{"compound": "Ti2Ir2Co2ZnGa", "space_group": "P-4m2", "method": "PBEsol+DMFT", "largest paramagnetic-state d-shell local moment at long times [μB]": 0.443, "largest unscreened (instantaneous) d-shell local moment [μB]": 1.560}
{"compound": "AgMnSe2 (silver manganese selenide)", "space_group": "P-3m1", "system": "(11-20) slab, 3.8 Å slab", "method": "DFT-PBEsol", "remark": "doubtful", "electronic DOS in a window of about ±0.2 eV centered on the Fermi energy [states/eV per atom]": 0.502}